| Crystal | Symmetry | Method | Hyperbolic spectral bandwidth Δ(ħω) [eV] | avg. Im ε_inter for λ from 800 to 2500 nm |
|---|---|---|---|---|
| Rh4MgYSb2 | R-3m, No. 166 | r2SCAN | 0.00 | 30 |